MeNH2 adsorbed on bare NiAl(110), coverage 1.08 per nm², intact | r2SCAN+rVV10 | length of the shortest adsorbate-to-surface N-Al bond: 2.07 angstrom | largest change in C–N bond distance upon adsorption: 0.018 angstrom | largest change in N–H bond distance upon adsorption: 0.008 angstrom | largest change in C–H bond distance upon adsorption: -0.007 angstrom